transition-state theory with Eckart tunneling on ωB97M-V//ωB97X-D3(BJ) predicts that the gas-phase addition MoOCl4 + H2O → Mo(OH)2Cl4 (remark: not checked against measurements; may be far slower at low pressure) has a log10 of the rate constant in cm³ molecule⁻¹ s⁻¹ (100 °C, high-pressure limit) of -30.6, a log10 of the rate constant in cm³ molecule⁻¹ s⁻¹ (200 °C, high-pressure limit) of -27.1, a log10 of the rate constant in cm³ molecule⁻¹ s⁻¹ (300 °C, high-pressure limit) of -24.7 and a log10 of the rate constant in cm³ molecule⁻¹ s⁻¹ (400 °C, high-pressure limit) of -22.9.
r²SCAN+rVV10//rev-vdW-DF2 predicts that SiCl2OCH(CH2N(CH3)2)(CH3)* dissociation to SiCl2* + dmap* over NiSi(111) (Ni/Si termination) (dmap: 1-dimethylamino-2-propoxide) (remark: not checked against measurements) has a reaction energy (each species adsorbed separately) of -0.31 eV.